Within DFT-PBE, Pb2HfZrO6 in P4/mmm (remark: doubtful) is found to have a conduction-band effective mass of 0.28 m_0.